a supported Bi_4 cluster on a single layer of MoS2 (unreacted with the surface) was studied in PBEsol (remark: the same calculation in r2SCAN+rVV10 missed its lab check; the flat form isn't level), where its energy of the heaped or upright form less the flat-lying form equals -1.78 eV.
silver cluster (n = 5) on a bare TaN(100) substrate in the distorted cubic phase (unreacted with the surface) was studied in r²SCAN+rVV10 (remark: this method missed its lab check; a larger cell may hold a lower, longer shape; the slab's magnetism may be an artefact; a soft, vacancy-free slab, unlike the real crystal), where its energy of the heaped or upright form less the flat-lying form equals 0.45 eV.
a 5-atom Mo cluster on bare TiN(111), ending in Ti (unreacted with the surface) was studied in r²SCAN+rVV10 (remark: this method missed its lab check; the program warned about an electronic state; the slab's magnetism may be an artefact), where its energy of the heaped or upright form less the flat-lying form equals 1.33 eV.
Within r²SCAN+rVV10, a supported Ag_3 cluster on a single layer of WSe2 (unreacted with the surface) (remark: this method missed its lab check) is found to have an energy of the heaped or upright form less the flat-lying form of -0.21 eV.